Computed values

Na$_{4}$PbSb$_{2}$ (space group R$\bar{3}$m) was studied in DFT-HSE06, where its computed energy band gap equals 0.8 eV. Within DFT-r2SCAN, Y$_{2}$InH$_{2}$ (space group I4/mmm) is found to have a mass per unit volume of 5.59 g/cm³, a formation energy ΔE$_{cp}$ relative to the most competing phases of -39 meV/atom, an atomization energy per atom of 3.83 eV atom⁻¹ and a DOS(E$_{F}$) of 0.24 per eV per atom. YBi$_{2}$O$_{3}$Cl$_{3}$ (space group C2/m) was studied in a learned potential, harmonic, on a structure that the potential relaxed and DFT didn't, where its wavenumber of the lowest-lying q = 0 optical phonon computed with an ML potential (negative for an unstable mode) equals 75 cm⁻¹, its ML-potential frequency of the top Gamma-point phonon excluding the LO shift equals 550 cm⁻¹, its lowest phonon frequency at cell-doubling wavevectors from a machine-learning potential (negative if imaginary) equals 25 cm⁻¹, its largest imaginary phonon frequency from a machine-learning potential (given as negative, 0 if none) equals 0 cm⁻¹, its phonon ω$_{max}$ (MLIP) equals 578 cm⁻¹ and its ⟨ω$_{ph}$⟩ (ML potential) equals 236 cm⁻¹. L12 Pd$_{3}$Au was studied in DFT-PBEsol, where its magnetic moment per atom equals 0.0 μB per atom. K$_{2}$BaNb$_{2}$O$_{7}$ (space group I4/mmm) was studied in DFT-r2SCAN, where its magnetic moment per atom equals 0.0 μB per atom. AgI$_{2}$Cl (space group Cm) was studied in r²SCAN+rVV10, where its E$_{f}$ equals -0.3 eV atom⁻¹. BiO(IO3) (space group P21) was studied in DFT-r2SCAN, where its E$_{f}$ equals -0.7 eV atom⁻¹. Within DFT-PBEsol, Ca$_{3}$Al$_{8}$B$_{12}$ (space group P4/mmm) (wavelength: 555, thickness: 10) is found to have a CIELAB yellow-blue coordinate b* of 5, a chroma C* of 6, a solar-weighted absorptance of a planar surface of 33 %, a daylight transmittance at a film thickness of 10 nm of 18 %, a width of the photon-energy interval showing hyperbolic behaviour of 0.20 eV and a polarization contrast in reflectance at 555 nm of 4 points. WPdP$_{8}$ (space group C2) was studied in DFT-r2SCAN, where its magnetic moment per atom equals 0.0 μB per atom. When LiCl (Fm-3m) is measured, the formation enthalpy is -408.6 kJ/mol (298 K). Within DFT-r2SCAN, LiCl (space group P42/mnm) is found to have an E$_{f}$ of -2.1 eV atom⁻¹. Li$_{3}$WO$_{3}$N (space group I$\bar{4}$3m) was studied in DFT-HSE06, where its computed energy band gap equals 3.0 eV. Within DFT-r2SCAN, NbMo (space group Pm$\bar{3}$m) is found to have an E$_{f}$ of -0.1 eV atom⁻¹.